DFT results

Task: estimate the transition-state theory on optB88-vdW//r2SCAN+rVV10 result for (dimethylamino)trimethylsilane adsorbed on α-cristobalite SiO2(101) with 4.9 NH2 per nm² (1.63 nm² cell, gas at 10 Pa) (remark: not checked against measurements; the slab has a lower form; the surface is metastable, as it has a lower form).
Answer: log10 of the equilibrium fractional coverage by the intact molecule at 250 °C, ignoring reactions -6.0

Q: What does DFT-r2SCAN give for hydrogen hopping between interstitial positions in Ti₂CN [I4₁/amd] (at the highest saddle for diffusion in three dimensions, H next to 2 C and 4 Ti and 2 N) (remark: rough, from a coarse k-mesh)?
A: The defect relaxation volume is 2.1 Å³.

Task: estimate the one-shot HSE06 on r2SCAN+rVV10 orbitals and geometries result for a substrate-free ZrO₂ film 8 cation layers thick, cut parallel to the (001) plane of the monoclinic P21/c crystal (per face and per 27 Å² cell: 2 O exchanged, each for 2 F) (remark: this method missed its lab check; the k-mesh can miss a band edge).
Answer: mean bulk-based ionization potential (IP) of the top and bottom surfaces 10.07 eV

Q: What does DFT-PBEsol give for wurtzite Ga₀.₇₅Sc₀.₂₅N doped with 16.7% B on the cation sites (zero stress, single Ga₂₈Sc₁₂B₈N₄₈ SQS, lowest-energy unconstrained switching path found, 48 f.u. reversed) (remark: not checked against measurements)?
A: The energy barrier for polarization reversal is 40.9 meV per formula unit.

Q: What does r2SCAN+rVV10 give for the etch step NF3(g) → 2 F (each on 1 W) + NF (on 1 O) (NF3 breaking its N-F bond) on pristine monoclinic WO₃(001) (surface unit cell of 1.08 nm²) (remark: not checked against measurements)?
A: The forward activation barrier starting from the adsorbed reactant is 0.76 eV, the apparent activation barrier relative to the separated reactants is 0.25 eV, the reverse barrier is 2.48 eV and the overall barrier height, max(Ej − Ei) for state j after state i is 0.76 eV.

Q: What does transition-state theory on rev-vdW-DF2//r2SCAN+rVV10 give for the reaction O-H* + PCl3 → O-PCl2* + HCl on amorphous Al₂O₃ with 7.2 OH/nm² (1.11 nm² surface unit cell, gas-phase pressure of 10 Pa) (remark: this method missed its lab check on sticking probabilities; a lower path may exist; includes a surface proton's move; one patch of a glass that a learned potential made; other bonds change too; the slab has a lower form)?
A: The Arrhenius Ea of the reaction from the adsorbed state at 250 °C is 0.80 eV and the common logarithm of the forward reaction rate coefficient (per second, from the adsorbed state) at 250 °C is 4.3.

Q: What does LDA on r2SCAN+rVV10 geometries give for a freestanding HfO₂ membrane with (001) faces and 6 cation layers, derived from the polar oIII polymorph (Pca2_1) (polar axis c, 1×2 cell, with 2 × (OH⁻ added on the positive face and H⁺ added on the negative face), doped with 1 Si for Hf per 52 Å² cell, dopants in the middle layers) (remark: not checked against measurements; sensitive to the arrangement of H; its sign can depend on which middle layer the dopants took)?
A: The change in the vacuum level difference across the slab relative to the undoped slab (positively polarised face minus negatively polarised face) is 0.93 eV.

Task: estimate the HSE06 on r2SCAN geometries result for the Ge PKA in SiGe [F4̄3m] (struck atom bonded to 4 Si, 22.6 eV transferred, single event, 144 atoms per cell, 0 K, initial momentum along [-0.2 -1 -0.57], 29° off the direction to a bonded atom, Si lying 2.1 Å downrange at a lateral offset of 1.2 Å) (remark: not checked against measurements).
Answer: excess potential energy ΔE_pot over the pristine lattice at the trajectory's highest-energy snapshot 20.51 eV

Q: What does DFT-r2SCAN give for N_O in amorphous In-Ga oxide (In:Ga = 3:1) (O site with d(O–Ga) = 1.95 Å and d(O–In) = 2.14, 2.26, 2.45 Å in the defect-free cell, εF at CBM, μ = ½E(N₂) and ½E(O₂)) (remark: a learned potential made the glass; not checked against measurements, and a related check on crystals missed; a single hole may be bound too weakly; one site in one model)?
A: The E^f (q = 0) is 4.98 eV.

Q: What does B2GP-PLYP-D3(BJ)//ωB97X-D3(BJ) give for the gas-phase DEA reaction Si(O)H + e⁻ → SiH + O⁻ (remark: not checked against measurements)?
A: The thermodynamic energy threshold E_thr at 0 K is 4.64 eV.

Task: estimate the PBE0-D3(BJ) result for the gas-phase reaction MoF6 + SiH4 → MoHF5 + SiH3F.
Answer: absolute value of the TS imaginary frequency 242 1/cm, d(Si-H) of the breaking bond in the transition state 1.613 Å, d(Mo-F) of the breaking bond in the transition state 2.020 Å, forming Mo-H bond length in the transition state 1.850 Å and forming F-Si bond length in the transition state 1.993 Å

Task: estimate the r2SCAN ΔSCF on r2SCAN+rVV10 geometries result for a C atom (in C4H9S; bonded to 3 H and C) of reacted BuSH (split into C4H9S (on Co) and H (on Co)) on clean (0001) surface of cobalt (adsorbed at a surface density of 1.19 × 10¹⁴ per cm²) (remark: not checked against measurements; other products may be lower).
Answer: initial-state part of the C 1s shift (relative to C bonded to 3 H and C in gaseous BuSH, after adding the adsorbate-free surface's work function) 0.71 eV

Task: estimate the DFT-r2SCAN result for WSi₂ [I4/mmm] (C11b-type, [001] tensile loading, transverse and shear stresses relaxed).
Answer: initial modulus of elasticity 552 GPa

Q: What does PBEsol ΔSCF on r2SCAN+rVV10 geometries give for a Si atom (bonded to N and 3 C) of intact adsorbed trimethyl(pyrrolidino)silane on clean (0001) surface of ruthenium (adsorbed at a surface density of 0.99 × 10¹⁴ per cm²) (remark: not checked against measurements; the hole is probably overscreened in this small cell)?
A: The core-level Si 2p3/2 binding-energy shift (relative to Si bonded to N and 3 C in gaseous SiMe3(NC4H8), after adding the adsorbate-free surface's work function) is 0.43 eV.

Task: estimate the RPBE//rev-vdW-DF2 result for the reaction Ir(EtCp)(chd)(g) + 35/2 H2(g) → Ir(s) + 13 CH4(g) (chd: 1,3-cyclohexadiene) (remark: this method missed its lab check, putting depositions too far uphill).
Answer: reaction energy from total electronic energies -15.87 eV, Gibbs free energy change at 200 °C for gaseous reactants and products each at 1 bar -11.07 eV, Gibbs free energy change at 300 °C for gaseous reactants and products each at 1 bar -10.60 eV and Gibbs free energy change at 400 °C for gaseous reactants and products each at 1 bar -10.06 eV

Task: estimate the r2SCAN ΔSCF on HSE06 geometries result for an O atom (bonded to 3 Al at 1.77 to 2.08 Å; 3.0 Å from the defect's centre; 3.4 Å into the amorphous Al2O3 from the interface at the Ga face (0001) of GaN) at an O vacancy (charge +2; 0.8 Å into the amorphous Al2O3 from the interface at the Ga face (0001) of GaN) in a stack of Al2O3 on GaN(0001) (remark: atoms' shifts narrowly missed their lab check; one small model of the interface; the glass has partly ordered; includes a wider rearrangement of the stack).
Answer: core-level shift (CLS) of O 1s from its mean binding energy inside the pristine (defect-free) amorphous Al₂O₃ 0.12 eV

Task: estimate the DFT-r2SCAN result for a hafnium–oxygen divacancy in HfZrO₄ [Pc] (polar orthorhombic polymorph, (001) planes occupied alternately by hafnium and zirconium, defect of net charge -2 at the oxygen position 2.04 to 2.13 Å from 2 Hf and 2.17 Å from 1 Zr).
Answer: q_Bader(Zr) for one atom 3.0 Å from the defect center 2.63 e, q_Bader(Hf) for one atom 3.1 Å from the defect center 2.60 e, ⟨q_Bader⟩ over 2 O atoms at 3.1 Å from the defect centre -1.30 e, q_Bader(O) for one atom 3.2 Å from the defect center -1.37 e, mean net Bader charge of 2 oxygen atoms located 3.4 Å from the center of the defect (algebraically lower of 2 site types there) -1.35 e and Bader charge on a single O atom at 3.4 Å from the defect centre, the higher of 2 distinct values there -1.27 e

Q: What does DFT-PBEsol give for tetragonal P42/nmc Hf₀.₅Zr₀.₅O₂ with Al substituting 3.12% of the cation sites and F substituting 1.56% of the anion sites (relaxed lattice parameters and positions (zero stress), one Zr₁₆Hf₁₅AlO₆₃F SQS, no configurational averaging) (remark: the same calculation in r2SCAN+rVV10 missed its lab check; functionals disagree widely)?
A: The direction-averaged clamped-strain static permittivity is 59.1, the smallest principal component of the clamped static dielectric tensor is 19.6, the intermediate principal static dielectric constant (strain-clamped) is 74.7 and the largest principal static dielectric constant at fixed strain is 83.1.

Task: estimate the ωB97X-D3(BJ) result for gaseous PI⁺ (doublet, cation of: phosphorus monoiodide).
Answer: E_ZPE 0.031 eV and harmonic frequency ωe 503 1/cm

Q: What does DFT-r2SCAN give for carbon replacing oxygen in rock-salt MgO?
A: The net atomic charge of C from Bader analysis, defect charge state +4 is 0.57 e, the net atomic charge of C from Bader analysis, defect charge state +1 is -1.12 e, the net atomic charge of C from Bader analysis, defect charge state 0 is -1.75 e, the net atomic charge of C from Bader analysis, defect charge state -1 is -2.40 e and the net atomic charge of C from Bader analysis, defect charge state -2 is -3.03 e.

Q: What does ωB97M-V//ωB97X-D3(BJ) give for the gas-phase dissociation AlMe2(OEt) → AlMe(OEt) + CH3 (remark: not checked against measurements)?
A: The 0 K bond dissociation energy is 3.63 eV.

Q: What does DFT-r2SCAN give for the (-111) surface of Ga2O3 [C2/m] (β-gallia-type structure, axes b < c < a, β = 104°, 16.1 Å slab, relaxed in the 1×1 cell, cut between atomic planes 0.30 Å apart, with O outermost on both sides) (remark: on a k-mesh that may miss the band edges)?
A: The calculated slab bandgap with surface states is 2.17 eV.

Task: estimate the PBE0-D3(BJ) result for the gas-phase reaction Sb(NCO)3 → Sb(NCO)2 + NCO (remark: not checked against measurements).
Answer: bond-breaking enthalpy at 298 K 326.1 kJ/mol and ΔrS(298 K, 1 bar) 159 J/(mol K)

Q: What does harmonic transition-state theory on r2SCAN+rVV10//rev-vdW-DF2 give for the reaction CCCCC* → CCCC* + C* on Mo(321) (remark: the same calculation in rev-vdW-DF2 missed its lab check on barriers)?
A: The log10(kf/s⁻¹) at 200 °C is 5.6, the log10(kf/s⁻¹) at 300 °C is 6.9, the log10(kf/s⁻¹) at 400 °C is 7.9 and the log10 of the site-normalized backward rate constant in s⁻¹ at unit coverages, 300 °C is 5.9.

Q: What does detailed balance with unit sticking on optB88-vdW//rev-vdW-DF2 give for CH₃CHCHC(CH₃)O* on Al-terminated RuAl(100) (remark: the same calculation in rev-vdW-DF2 missed its lab check on binding energies)?
A: The log10(kd/s⁻¹) for desorption at 200 °C is -10.7, the log10(kd/s⁻¹) for desorption at 300 °C is -5.5 and the log10(kd/s⁻¹) for desorption at 400 °C is -1.9.

Task: estimate the optB88-vdW//rev-vdW-DF2 result for atomic I adsorbed on Si-terminated C54-TiSi2(111) (remark: the same calculation in rev-vdW-DF2 missed its lab check on binding energies).
Answer: adsorption Gibbs free energy ΔG_ads(T, p) at T = 200 °C and p = 10 Pa, harmonic approximation -1.46 eV, adsorption Gibbs free energy ΔG_ads(T, p) at T = 300 °C and p = 10 Pa, harmonic approximation -1.26 eV and adsorption Gibbs free energy ΔG_ads(T, p) at T = 400 °C and p = 10 Pa, harmonic approximation -1.06 eV

Q: What does transition-state theory on rev-vdW-DF2//r2SCAN+rVV10 give for tetraisopropoxohafnium adsorbed on a full inhibitor layer of butanethiol (bound by BuSH → C4H9S* + ½ H2; 6.1 per nm²), less one molecule per cell, on bare copper(111) (1.48 nm² surface unit cell, gas-phase pressure of 10 Pa) (remark: not checked against measurements; with estimated vibrations)?
A: The log10 of the equilibrium fractional coverage by the intact molecule at 250 °C, ignoring reactions is -9.6.

Q: What does HSE06 ΔSCF give for a Si atom (bonded to 4 O at 1.63 to 1.65 Å; 0.2 Å into the amorphous Hf0.5Zr0.5O2 from the interface) in a stack of a-Hf₀.₅Zr₀.₅O₂ on a-SiO₂ (remark: atoms' shifts narrowly missed their lab check; one small model of the interface; the frozen core made Si's shifts 12% too large in test molecules; includes this model's interface dipole)?
A: The Si 2p binding energy shift relative to the average inside the amorphous SiO₂ is -0.24 eV.

Task: estimate the transition-state theory on optB88-vdW//r2SCAN+rVV10 result for the reaction Ru(tmm)(CO)3 → Ru(tmm)(CO)2* + CO (Ru(tmm)(CO)3 = tricarbonyl(trimethylenemethane)ruthenium) on amorphous HfO₂ with 6.7 OH/nm² (1.19 nm² surface unit cell, gas-phase pressure of 10 Pa) (remark: r2SCAN+rVV10 missed its lab check on sticking probabilities; one patch of a glass that a learned potential made; with estimated vibrations).
Answer: log10(net TOF / s⁻¹) at 150 °C, without competing reactions -8.1, log10(net TOF / s⁻¹) at 250 °C, without competing reactions -6.6, log10(net TOF / s⁻¹) at 350 °C, without competing reactions -5.6 and log10(net TOF / s⁻¹) at 450 °C, without competing reactions -4.9

Q: What does HSE06 on r2SCAN+rVV10 geometries give for tetragonal P42/nmc HfO₂ with Lu and Ta substituting 6.25% and 6.25% of the cations, respectively (relaxed lattice parameters and positions (zero stress), one Hf₂₈Lu₂Ta₂O₆₄ SQS, no configurational averaging) (remark: not checked against measurements; the tetragonal cell is distorted, and is tetragonal only on average)?
A: The shift of the highest occupied level from its position in the polar Pca2_1 phase, using anion alignment is -0.12 eV and the anion-aligned conduction band edge, with the polar Pca21 phase's conduction band edge as zero is 0.03 eV.

Q: What does CCSD(T)//ωB97X-D3(BJ) give for the gas-phase ion-pair formation e⁻ + ZnF(NH2) → Zn(NH2)⁺ + F⁻ + e⁻ (remark: not checked against measurements)?
A: The thermodynamic energy threshold E_thr at 0 K is 10.09 eV.

Q: What does ωB97X-D3(BJ) give for gaseous SbH2(NMe2)⁻ (doublet, anion of: (dimethylamido)dihydridoantimony) (remark: the ion is at best metastable)?
A: The max. Hirshfeld spin on one terminal H atom at the central Sb is 0.10 and the Hirshfeld spin density on the NMe2 ligand is 0.26.